compound	space group	method	result
ThMgCd4	P6/mmm	r2SCAN	unscreened plasma frequency ωp from the r²SCAN functional 4.82 eV; 300 K resistivity of 8-nm-wide square nanowires calculated with the r²SCAN functional 28.9 μΩ cm; r2SCAN electron-phonon resistivity at 77 K in the Ziman approximation 5.10 μΩ cm; Drude relaxation time at room temperature 9.06 fs; r2SCAN phonon-limited TCR at room temperature 0.342 % per K; ρ_max/ρ_min over crystal directions in r2SCAN 1.56
B2 IrSc	-	r2SCAN	unscreened plasma frequency ωp from the r²SCAN functional 3.55 eV; 300 K resistivity of 8-nm-wide square nanowires calculated with the r²SCAN functional 26.9 μΩ cm; phonon contribution to the electrical resistivity at 77 K (Ziman formula) 0.49 μΩ cm; Drude momentum relaxation time at room temperature calculated with r²SCAN 126.5 fs; r2SCAN phonon-limited TCR at room temperature 0.370 % per K; ρ_max/ρ_min over crystal directions in r2SCAN 1.00
LaTc2Si2	Imma	r2SCAN	unscreened plasma frequency ωp from the r²SCAN functional 2.63 eV; 300 K resistivity of 8-nm-wide square nanowires calculated with the r²SCAN functional 47.9 μΩ cm; r2SCAN electron-phonon resistivity at 77 K in the Ziman approximation 5.41 μΩ cm; Drude momentum relaxation time at room temperature calculated with r²SCAN 14.8 fs; temperature coefficient of resistivity (TCR) due to electron-phonon scattering at room temperature 0.387 % per K; ρ_max/ρ_min over crystal directions in r2SCAN 6.57
B2 CdDy	-	r2SCAN	unscreened plasma frequency ωp from the r²SCAN functional 4.32 eV; 300 K resistivity of 8-nm-wide square nanowires calculated with the r²SCAN functional 49.8 μΩ cm; phonon contribution to the electrical resistivity at 77 K (Ziman formula) 7.73 μΩ cm; Drude momentum relaxation time at room temperature calculated with r²SCAN 7.3 fs; r2SCAN phonon-limited TCR at room temperature 0.342 % per K; ρ_max/ρ_min over crystal directions in r2SCAN 1.00